1L-WSe$_2$/1L-GeI$_2$; r2SCAN+rVV10 with HSE06 band edges (remark: this method failed a lab check: barrier for holes); valence band offset (GeI$_2$ relative to WSe$_2$): -1.02 eV
Fd-3m Lu2Ti2O7(110) on Fm-3m Cs2SnCl6(110); r2SCAN+rVV10; interfacial work of separation: 0.529 J/m²; minimum atom–atom distance between film and substrate: 2.82 Å; dipole-induced potential shift at the interface: 0.144 eV
interface of In$_{0.125}$Al$_{0.5625}$Ga$_{0.3125}$N with In$_{0.125}$Ga$_{0.875}$N on GaN(10$\bar{1}$0); HSE06+SOC (remark: this method failed a lab check: barrier for holes); valence band offset (In$_{0.125}$Al$_{0.5625}$Ga$_{0.3125}$N relative to In$_{0.125}$Ga$_{0.875}$N): -0.464 eV
Rh(111) on ZrO2(−111) (baddeleyite structure); r2SCAN+rVV10 (remark: this method failed a lab check: a work of adhesion's change between two substrates); interfacial work of separation: 1.46 J/m²; min(W$_{sep}$, 2γ_metal): 1.46 J/m²; Young contact angle θ$_Y$: 117 °
Nb$_2$O$_5$(100) (C2/c) with a TlAgTe(001) (Pnma) overlayer; r2SCAN+rVV10 with HSE06 band edges; valence band offset (TlAgTe relative to Nb$_2$O$_5$): 3.72 eV; conduction band offset (TlAgTe relative to Nb$_2$O$_5$): 0.494 eV
V$_3$Sn(100) (Pm$\bar{3}$n) on an InI(010) (Cmcm) substrate; r2SCAN+rVV10 (remark: this method failed a lab check: work of separation); interfacial work of separation: 1.38 J/m²
Zn(0001) on SrF2(111) (fluorite structure); r2SCAN+rVV10 (remark: this method failed a lab check: a work of adhesion's change between two substrates); interfacial work of separation: 0.370 J/m²; min(W$_{sep}$, 2γ_metal): 0.372 J/m²; Young contact angle θ$_Y$: 111 °
Fe$_3$Si(110) (Fm$\bar{3}$m) on a GdScO$_3$(100) (Pnma) substrate; r2SCAN+rVV10; minimum atom–atom distance between film and substrate: 2.05 Å; dipole-induced potential shift at the interface: 1.62 eV
Zr(0001) (P6$_3$/mmc) on a ZrH$_2$(101) (I4/mmm) substrate; r2SCAN+rVV10; interfacial work of separation: 2.78 J/m²; minimum atom–atom distance between film and substrate: 2.05 Å; work function difference (Zr minus ZrH$_2$): 0.589 eV
P-3m1 Tm2O2S(01-11) on R-3 MgPdF6(01-12); r2SCAN+rVV10; interfacial work of separation: 0.554 J/m²; minimum atom–atom distance between film and substrate: 2.20 Å; dipole-induced potential shift at the interface: -1.52 eV
Ni$_3$Se$_2$(01$\bar{1}$2) (R32) on a Cu$_2$ZnSiS$_4$(010) (Pmn2$_1$) substrate; r2SCAN+rVV10; minimum atom–atom distance between film and substrate: 2.40 Å; dipole-induced potential shift at the interface: -0.138 eV
ZrN(100)/1L-ZrSe$_2$ junction; r2SCAN+rVV10 with HSE06 band edges (remark: this method failed a lab check: a barrier's change between two contacts, against spectra); Schottky barrier to the conduction band: 0.185 eV; Schottky barrier to the valence band: 0.857 eV
IrO$_2$(100) (P4$_2$/mnm) on a CdP$_2$(100) (Pna2$_1$) substrate; r2SCAN+rVV10; minimum atom–atom distance between film and substrate: 1.62 Å; dipole-induced potential shift at the interface: 1.96 eV
PbSe(100) (Fm$\bar{3}$m) on a KCl(100) (Fm$\bar{3}$m) substrate; r2SCAN+rVV10; interfacial work of separation: 0.439 J/m²; minimum atom–atom distance between film and substrate: 3.26 Å; dipole-induced potential shift at the interface: 0.847 eV
amorphous Y0.6P0.4O1.9 on 4H-SiC; r2SCAN with hybrid band edges (remark: a learned potential made the glass); valence band offset (4H-SiC relative to Y$_{0.6}$P$_{0.4}$O$_{1.9}$): 2.56 eV
Sb$_2$Te$_3$(0001) (R$\bar{3}$m) on a SrZn$_2$P$_2$(0001) (P$\bar{3}$m1) substrate, fit 2; r2SCAN+rVV10; interfacial work of separation: 0.396 J/m²; minimum atom–atom distance between film and substrate: 2.96 Å; dipole-induced potential shift at the interface: -0.440 eV
P63/mmc SrIn2P2(0001) on R3c BaB2O4(11-20); r2SCAN+rVV10 with HSE06 band edges; valence band offset (SrIn$_2$P$_2$ relative to BaB$_2$O$_4$): 4.17 eV; conduction band offset (SrIn$_2$P$_2$ relative to BaB$_2$O$_4$): -1.55 eV
BN(110) (F$\bar{4}$3m) with a BiTaO$_4$(010) (Pnna) overlayer; r2SCAN+rVV10 with HSE06 band edges; valence band offset (BiTaO$_4$ relative to BN): 1.92 eV; conduction band offset (BiTaO$_4$ relative to BN): 0.338 eV
interface of GaAs with In$_{0.3125}$Al$_{0.6875}$As$_{0.125}$P$_{0.875}$ on GaAs(001); HSE06+SOC; conduction band offset (In$_{0.3125}$Al$_{0.6875}$As$_{0.125}$P$_{0.875}$ relative to GaAs): 0.0248 eV; valence band offset (GaAs relative to In$_{0.3125}$Al$_{0.6875}$As$_{0.125}$P$_{0.875}$): 0.732 eV; theoretical bandgap of GaAs: 1.30 eV; theoretical bandgap of In$_{0.3125}$Al$_{0.6875}$As$_{0.125}$P$_{0.875}$: 2.06 eV
1L-GaS/1L-MoSi$_2$N$_4$; r2SCAN+rVV10; interlayer binding energy per unit area: 16.5 meV/Å^2; van der Waals gap: 3.38 Å; interface dipole (ID): 0.0751 eV
ZnSiO$_3$(100) (C2/c) on a Si(111) (Fd$\bar{3}$m) substrate; r2SCAN+rVV10; minimum atom–atom distance between film and substrate: 1.69 Å
P-62m Yb3Si5(10-10) on P-3m1 La2O2S(0001); r2SCAN+rVV10; minimum atom–atom distance between film and substrate: 1.82 Å; dipole-induced potential shift at the interface: 1.43 eV
NiSi on Si(110); r2SCAN; interface energy per unit area: 1.32 J/m²
YMg(111) (Pm$\bar{3}$m)/YAlO$_3$(110) (Pnma) Schottky contact, fit 3; r2SCAN+rVV10 with HSE06 band edges (remark: this method failed a lab check: a barrier's change between two metals on one substrate); Schottky barrier to the conduction band: 2.69 eV; Schottky barrier to the valence band: 4.67 eV